Q: What does r2SCAN+rVV10 give for an N atom (in C4H11NSi; bonded to 2 C and Si; accepting an H bond from O) of the adsorbed product of the step O-SiMe2(NMe2)* + H → O-SiMe(NMe2)(CH2)* + H2 (earlier: SiMe2(NMe2)2 binds at O-H and loses NMe2 as HNMe2) on α-cristobalite SiO2(101) with 4.9 Q³ silanols/nm² (areal coverage of 0.61 per square nanometer) (remark: the product may have lower forms)?
A: The interatomic distance between bonded N and C atoms is 1.47 angstrom, the interatomic distance between bonded N and Si atoms is 1.76 angstrom, the H···A contact length of the accepted hydrogen bond (D = O) is 1.60 angstrom and the height relative to the topmost heavy atom of the surface before adsorption is 1.7 angstrom.

Task: estimate the rev-vdW-DF2 result for the reaction RuO4* → RuO3* + O* on Ru(0001) precovered with 7.9 NH per nm² (1.02 nm² cell) (remark: this method missed its lab check on clean surfaces' barriers; the layer rearranges into a higher form than its reference, and a lower one may exist; an adsorbed state may be short-lived).
Answer: activation energy (E_a) relative to the adsorbed reactant state 0.03 eV

Task: estimate the HSE06 on r2SCAN geometries result for a Zn atom (bonded to 4 O; 3.52 Å from the defect) at interstitial H (charge -1; as H on metal; nearest metals Ga at 1.6 Å, In at 2.2 Å, Zn at 3.5 Å, Zn at 3.8 Å and In at 4.0 Å) in amorphous InGaZnO4 of low density (4.75 g/cm³) (remark: such values missed their lab check; a learned potential made the glass; usually not the lowest form at this charge).
Answer: ⁶⁷Zn quadrupolar coupling constant C_Q 22.9 MHz

Q: What does r2SCAN+rVV10 give for the 5-cation-layer unsupported (110) slab of polar Pmn2_1 HfO2 (planes indexed in a 3.4 × 5.1 × 3.8 Å lattice, strained by -3% along both in-plane axes, bare surfaces) (remark: not checked against measurements)?
A: The eff. coordination no., cation layer 1 from the surface, avg. of both faces is 5.7, the eff. coordination no., cation layer 2 from the surface, avg. of both faces is 6.6 and the eff. coordination no., cation layer 3 from the surface, avg. of both faces is 6.5.